Q: What does r²SCAN+rVV10 give for the band of the bend of OH bonded to Ge (the lower in wavenumber of 2 such; one mode per cell) at the reacting site after the step Ge-O-H* + Hf(NMe2)4 → Ge-O-Hf(NMe2)3* + HNMe2 (earlier: GeCl4 binds at O-H and loses Cl as HCl, then H2O replaces the grafted group's Cl with OH, releasing HCl (three times)) on Q³ α-cristobalite SiO2(101) surface (4.9 SiOH nm⁻²) (simulation cell of 1.6 nm²) (remark: such values missed their lab check in r2SCAN+rVV10; the product may have lower forms)?
A: The harmonic vibrational frequency is 1194 cm^-1 and the vibrational wavenumber in the harmonic approximation with hydrogen exchanged for deuterium is 878 cm^-1.